crystal; space group; method; bulk elastic modulus [GPa]
HfTmRbSe4; P-1; r²SCAN+rVV10; 31
V2W; Fmmm; DFT (r2SCAN); 234
Y2NH3; I-42d; DFT (r2SCAN); 85
Al3Cu2Ni; R-3m; DFT (r2SCAN); 140